Computed values

Task: estimate the r2SCAN+rVV10 shifted to the HSE06 gap result for rhombohedral sodium erbium yttrium selenide Na4ErY3Se8 (space group R-3m).
Answer: refractive index at 589 nm (across c) 2.56 and refractive index at 589 nm (along c) 2.39

Q: What does r2SCAN+U shifted to the HSE06 gap give for orthorhombic MnWO3Cl2 (space group Cmcm)?
A: The refractive index at 589 nm (along a) is 2.05, the refractive index at 589 nm (along b) is 2.00 and the refractive index at 589 nm (along c) is 2.13.

Task: estimate the r2SCAN shifted to the HSE06 gap result for orthorhombic lanthanum aluminum americium oxide LaAl2AmO6 (space group Imm2).
Answer: refractive index at 589 nm (along a) 2.09, refractive index at 589 nm (along b) 2.23 and refractive index at 589 nm (along c) 2.10

Task: estimate the r2SCAN+U shifted to the HSE06 gap result for monoclinic bismuth iron titanium oxide Bi2FeTiO6 (space group C2/c).
Answer: refractive index at 589 nm (at 3° from a) 2.60, refractive index at 589 nm (along b) 2.69 and refractive index at 589 nm (nearly perpendicular to the ab plane) 2.70

Q: What does r2SCAN shifted to the HSE06 gap + spin-orbit coupling give for monoclinic NaBiP4O12 (space group P2_1/c)?
A: The refractive index at 589 nm (along b) is 1.70, the refractive index at 589 nm (at 4° from a) is 1.72 and the refractive index at 589 nm (nearly perpendicular to the ab plane) is 1.75.

Q: What does r2SCAN+rVV10 shifted to the HSE06 gap give for monoclinic In2SbP (space group Cm)?
A: The refractive index at 589 nm (along b) is 3.76, the refractive index at 589 nm (nearly perpendicular to the ab plane) is 4.03 and the refractive index at 589 nm (at 3° from a) is 4.15.

Task: estimate the r2SCAN shifted to the HSE06 gap + spin-orbit coupling result for Rb4Cd2PbSn (space group Amm2).
Answer: refractive index at 589 nm (along a) 4.16, refractive index at 589 nm (along b) 2.40 and refractive index at 589 nm (along c) 4.31

Task: estimate the r2SCAN shifted to the HSE06 gap result for monoclinic Ca4SiN4 (space group P2_1/c).
Answer: refractive index at 589 nm (at 12° from a) 2.32, refractive index at 589 nm (along b) 2.37 and refractive index at 589 nm (at 14° from c) 2.42

Task: estimate the r2SCAN shifted to the HSE06 gap result for hexagonal strontium aluminum phosphide SrAl2P2 (space group P6_3/mmc).
Answer: refractive index at 589 nm (across c) 3.34 and refractive index at 589 nm (along c) 4.08

Task: estimate the r2SCAN+U+rVV10 shifted to the HSE06 gap result for trigonal potassium sodium chromium chloride K3NaCr2Cl9 (space group P-3m1).
Answer: refractive index at 589 nm (across c) 1.55 and refractive index at 589 nm (along c) 1.31

Task: estimate the r2SCAN+U shifted to the HSE06 gap result for monoclinic Ca2MoO4F (space group C2/m).
Answer: refractive index at 589 nm (at 23° from a) 2.02, refractive index at 589 nm (along b) 2.23 and refractive index at 589 nm (at 49° from c) 2.41

Q: What does r2SCAN shifted to the HSE06 gap give for orthorhombic yttrium aluminum titanium oxide YAlTiO5 (space group Pbam)?
A: The refractive index at 589 nm (along a) is 2.00, the refractive index at 589 nm (along b) is 2.05 and the refractive index at 589 nm (along c) is 2.03.